DFT results

We ran GFN1-xTB (tight binding) on Nb₃S₄ in P6₃/m, No. 176 and found that its D(E) averaged from about 0.4 eV below to about 0.4 eV above EF is 0.947 states/eV per atom.
When a film, in (010) orientation, of ordered Mg₀.₂₅Zn₀.₇₅O (~8 Å thick ({110} of the parent tetragonal lattice)) is calculated with PBE (remark: doubtful: the gap is so narrow that the bands may be crossed or inverted), the calculated Eg^dir is 0.082 eV.
When Cd substituting for Ga (site 2 of 3) in Ga3Al3N5P in P3m1 (1 in 9) is calculated with PBE, the a-axis length is 3.278 Å, the lattice parameter c is 16.24 Å, the average bond length at the dopant site (4 nearest neighbors) is 2.238 Å and the relative change in volume per atom is 1.008 %.
When the (100) facet of ordered PtGe₀.₅Si₀.₅ in Pmma, No. 51 (4.9 Å slab) is calculated with optB88-vdW (remark: doubtful: it includes the strain energy of another functional's geometry), the surface formation energy is 0.7 J m⁻².
We ran PBEsol on a nanosheet of ordered Hf₀.₅Zr₀.₅S₃ and found that its formation energy is -1.3 eV/atom.
When the (11-20) surface of HfTiN2 in P-6m2 (6.1 Å film) is calculated with PBE, the electron work function is 3.8 eV.
We ran PBEsol on the (010) facet of MnCoP in Pnma, No. 62 (5.1 Å slab) and found that its net spin moment is 1.0 Bohr magnetons per atom.
We ran PBE on the (110) surface of chalcopyrite CuInSe2 in I-42d (8.2 Å film) (remark: doubtful: it includes the strain energy of another functional's geometry) and found that its surface formation energy is 0.4 J m⁻².
We ran PBEsol on the (11-20) surface of Ga2PSb in P3m1 (4.1 Å film) and found that its surface formation energy is 0.4 J m⁻².
When a neutral Li interstitial in Sn3PtSe8 in P2/m (24-atom cell, from the pure elements) is calculated with PBE+D3(BJ), the formation energy is -1.5 eV.
We ran PBEsol on the (110) facet of zincblende boron monophosphide in F4̄3m, No. 216 (14.4 Å slab) and found that its IP is 5.5 eV.
When the (100) facet of Ni₃IrGe₂Si₂ in I4mm, No. 107 (4.6 Å slab) is calculated with PBE, the surface formation energy is 1.0 J m⁻².